* Nb_Se in free-standing monolayer 2H-MoSe$_2$: hybrid DFT (HSE06) (remark: not checked against measurements) neutral defect formation energy, μ_Nb from bcc Nb, μ_Se from solid Se 3.91 eV